DFT results

formula, symmetry, case, functional, remark, result
Br2Cl2Cs2I2S, Fmmm, -, DFT (PBEsol), -, bulk modulus 16 GPa
bixbyite indium oxide, -, "(001) plane strained biaxially by +2.4%, remaining dimensions unchanged", DFT (r2SCAN), -, mean distance to the nearest neighbour 2.176 Å; shortest distance from In to its first shell of neighbours 2.170 Å; longest distance from In to its first shell of neighbours 2.258 Å
BaCuMg, P4/nmm, -, WC, doubtful: it relaxed to a cell whose proportions differ from the given one's by over 8%; without LO-TO splitting, top optical phonon 259 cm⁻¹
HfNb2Te6, P-31m, -, SCAN+rVV10, -, density of states within about 0.2 eV of the Fermi level 0.583 states/eV per atom
CuRh3, P4/mmm, -, DFT (PBEsol), -, density of states within about 0.2 eV of the Fermi level 1.009 states/eV per atom; shear modulus (Hill average) 127.2 GPa; Young's modulus (Hill average) 326.6 GPa; elastic constant C11 448.5 GPa; elastic constant C12 133.4 GPa; elastic constant C13 198.6 GPa
Ba2O6RhTa, Fm-3m, -, TASK, -, calculated band gap 1.48 eV
ReRhCoSi, F-43m, -, PBEsol+DMFT, -, calculated band gap 0.00 eV
CoPt7, Fm-3m, -, hybrid DFT (HSE06), doubtful, bulk modulus 255 GPa
LaPdGe2Si, I4mm, -1% biaxial strain in the (100) plane, DFT (LDA), -, "density of states within about 0.2 eV of the Fermi level 0.267 states/eV per atom; energy relative to the unstrained cell 1.486 meV/atom; mean in-plane stress, positive in tension -1.435 GPa"
CoFe2Ir6Zr3, C2/m, -, PET-OMat-S (machine-learned potential), -, energy of formation -0.52 eV per atom
C4V3, Immm, -, hybrid DFT (HSE06), -, volume 7.9 Å³ per atom
Ba2Mg2Se3Te, Pm, -, hybrid DFT (HSE06), doubtful: it includes the strain energy of another functional's geometry, energy of mixing from BaMgTe2 and BaMgSe2 in the R3m structure 9.501 meV/atom
Cu2HgLaSi, I4mm, -, PET-OMat-S (machine-learned potential), -, volume 19.5 Å³ per atom
PtNi3O6, R3, +3% biaxial strain in the (0001) plane, MACE-MPA-0 (machine-learned potential), -, "energy relative to the unstrained cell 13.19 meV/atom; mean in-plane stress, positive in tension 6.856 GPa"
HfSe2Te2Zr, Pm, -, rVV10, -, density of states within about 0.2 eV of the Fermi level 0.198 states/eV per atom; shear modulus (Hill average) 19.75 GPa; Young's modulus (Hill average) 49.00 GPa; Poisson's ratio (Hill average) 0.240
Au3Pt, P-6m2, -, optB88-vdW, -, energy of formation 0.02 eV per atom
CaCu4La, Imm2, same cell size and shape as CaLaAu4, hybrid DFT (HSE06), -, density of states within about 0.2 eV of the Fermi level 0.519 states/eV per atom
InAl4Sb5, I-4m2, -, DD-r2SCANH, -, calculated band gap 1.77 eV
NaKBr2, Fm-3m, -, DFT (PBEsol), without LO-TO splitting, top optical phonon 125 cm⁻¹
BIn3N4, P-43m, -, PBEsol+SOC, -, density of states within about 0.2 eV of the Fermi level 0.045 states/eV per atom
delafossite copper gallium oxide, -, -, DFT (r2SCAN), -, static permittivity 9.8
Ca4Sn2SeO7, Pm, -, DFT (r2SCAN), -, volume 14.6 Å³ per atom
AgHfS4Y, Imma, -, DFT (r2SCAN), -, mean electron mass 0.37 electron masses
Al7P3As3Sb, R3m, -, PET-MAD-S 1.6 (machine-learned potential), -, lowest optical phonon at the zone centre (negative if imaginary) 41.50 cm⁻¹; mean lattice thermal conductivity at 300 K 32.13 W/(m K); lattice thermal conductivity across the c axis at 300 K 39.76 W/(m K); lattice thermal conductivity along the c axis at 300 K 16.86 W/(m K); mean lattice thermal conductivity at 300 K with a single isotope of each element 32.30 W/(m K)
HfRuRhGa, F-43m, +1.5% biaxial strain in the (001) plane, DFT (r2SCAN), -, "density of states within about 0.2 eV of the Fermi level 0.099 states/eV per atom; energy relative to the unstrained cell 7.949 meV/atom; mean in-plane stress, positive in tension 5.574 GPa"
In2NbTi3, P4/mmm, under 10 GPa pressure, DFT (LDA), -, density of states within about 0.2 eV of the Fermi level 0.662 states/eV per atom
SrAg2Se2, P-3m1, -, WC, -, hole mass (harmonic mean over directions) 0.160 m_e
Au2CdI4, I-42m, same cell size and shape as Ag2CdI4, DFT (r2SCAN), without LO-TO splitting, top optical phonon 135 cm⁻¹
ZnZr3, P-6m2, -, DFT (PBEsol), -, energy of formation 0.01 eV per atom
SnTeTl2, I-42d, -, DFT (r2SCAN), -, lowest optical phonon at the zone centre (negative if imaginary) 16.82 cm⁻¹
LaGa2Cu3O6, C2/m, -, MACE-MPA-0+D3(BJ) (machine-learned potential), doubtful: the cell and its end members may not have kept one structure, energy of mixing from LaCuO2 and GaCuO2 in the R-3m structure 94.17 meV/atom
Ba2GaNbO6, Fm-3m, -, mBEEF, -, calculated band gap 3.81 eV